Calculated properties

| compound | symmetry | system | functional | result |
|---|---|---|---|---|
| ordered CsMgAuSe₁.₅S₀.₅ | Cm | - | PBEsol | energy of formation -0.98 eV per atom |
| Pb₃Sn₂S₄Se | R3m | (0001)-plane biaxial strain: +1.6% | r2SCAN | lowest optical phonon at the zone centre (negative if imaginary) -66.65 cm⁻¹ |
| NOClF4 | I4cm | at 3 GPa | HSE06+D3 | lattice constant a 5.965 Å; density 2.610 g/cm³; mean distance to the nearest neighbour 1.572 Å |
| Sr₂As₂O₂Te₃ | C2/m | - | HISS | calculated smallest direct gap 1.550 eV; hole mass (harmonic mean over directions) 0.216 m_e |